NiSr2Zn(0001) (R3m), spin-paired calculation | r²SCAN+rVV10 | γ_surf 0.38 J m⁻²
NaLiV2O6 (C2/c), (100) surface | DFT-r2SCAN | γ_surf 0.46 J m⁻²
Mn3Pt5(1 1 1) (Cmmm) | DFT-r2SCAN | γ_surf 2.04 J m⁻²
As16S17(1 0 1) (P2) | r²SCAN+rVV10 | γ_surf 0.17 J m⁻²
C6H5OF(1 0 -1) (P2_1) | r²SCAN+rVV10 | γ_surf 0.14 J m⁻²
CsKTe3 (Cmc21), (001) surface | DFT-r2SCAN | γ_surf 0.16 J m⁻²
gamma-BH4Na(2 1 0) | DFT-r2SCAN | γ_surf 0.15 J m⁻²
AsO2Tl(2 1 0) (Pbcm) | DFT-r2SCAN | γ_surf 0.19 J m⁻²
K2Mn2Si3O9 (Pc), (010) surface | DFT-r2SCAN | γ_surf 0.90 J m⁻²
Ca2Pd3Cu (R-3m), (21-31) surface | DFT-r2SCAN | γ_surf 1.18 J m⁻²
N10Si7Sr(1 0 0) (Pc) | r²SCAN+rVV10 | γ_surf 1.82 J m⁻²
Au3BaSb(0 0 1) (Cmcm) | DFT-r2SCAN | γ_surf 0.59 J m⁻²
CaNi3(0001) (R-3m) | DFT-r2SCAN | γ_surf 1.22 J m⁻²
ordered ZnGe0.5Si0.5P2(1 0 0) (I-4) | r²SCAN+rVV10 | γ_surf 1.20 J m⁻²
Bi14O24S(2 0 -1) (Cm) | r²SCAN+rVV10 | γ_surf 0.51 J m⁻²
Li2Pt (P6/mmm), (10-10) surface | DFT-r2SCAN | γ_surf 0.79 J m⁻²
FeGaMgO4(1 0 0) (P4_122) | r²SCAN+U | γ_surf 1.80 J m⁻²
Ga2Y(10-11) (P6/mmm) | r²SCAN+rVV10 | γ_surf 1.30 J m⁻²
Cd2CuGaTe4(1 0 1) (I-4) | DFT-r2SCAN | γ_surf 0.43 J m⁻²
Li2Nb3O10Sr2(1 0 0) (I4/mmm) | DFT-r2SCAN | γ_surf 1.03 J m⁻²
BrI2Si(1 3 -1) (C2/m) | r²SCAN+rVV10 | γ_surf 0.12 J m⁻²
GaNaSe4Zn2(1 0 2) (I-42m) | r²SCAN+rVV10 | γ_surf 0.47 J m⁻²
GeMg3N4Sr(1 0 -1) (Cm) | DFT-r2SCAN (remark: may be polar) | γ_surf 1.30 J m⁻²
B3Ca5FO9(0 1 0) (Cm) | DFT-r2SCAN | γ_surf 1.97 J m⁻²
KBaPS4 (Pnma), (302) surface | DFT-r2SCAN (remark: perhaps lowered by a distortion) | γ_surf 0.24 J m⁻²
Fe5Mn(1 0 0) (P4/mmm) | DFT-r2SCAN | γ_surf 2.21 J m⁻²
Fe11VY(1 0 1) (Imm2) | DFT-r2SCAN | γ_surf 2.20 J m⁻²
O4SeSr(0 0 1) (I4_1/a) | DFT-r2SCAN | γ_surf 0.48 J m⁻²
IrMnO4(1 3 0) (Cmmm) | DFT-r2SCAN | γ_surf 1.51 J m⁻²
C5Ti6(1 3 1) (C2/m) | DFT-r2SCAN | γ_surf 1.99 J m⁻²
Bi2O5Ti(0 1 0) (Cmc2_1) | DFT-r2SCAN | γ_surf 0.67 J m⁻²
Ge2Hf2Ta(1 1 1) (P4/mbm) | DFT-r2SCAN | γ_surf 2.13 J m⁻²